Calculated properties

## beta-Ga2O3, Ti–F complex (Ti_Ga–F_O), charge +1, spin 1/2, on the O site with 3 Ga at a mean 1.91 Å and the Ga site with 6 O at a mean 2.00 Å, about C1 symmetry, nucleus: Ga with 6 O at 1.93 to 2.09 Å, 3.03 Å from the atom with the most spin
r2SCAN on HSE06 geometries results
⁶⁹Ga nuclear quadrupole coupling eQV_zz/h: 7.94 MHz
spin density integrated over the atom's Voronoi cell: 0.011 electrons

## GaN, Au interstitial (Au_i), charge +2, spin 1/2, about Cs symmetry, nucleus: Ga with 4 N at 1.90 to 2.01 Å and 1 Ga at 2.73 Å, 5.69 Å from the atom with the most spin
r2SCAN on HSE06 geometries results
remark: the sign means little, as η is near 1
⁶⁹Ga nuclear quadrupole coupling eQV_zz/h: -30.5 MHz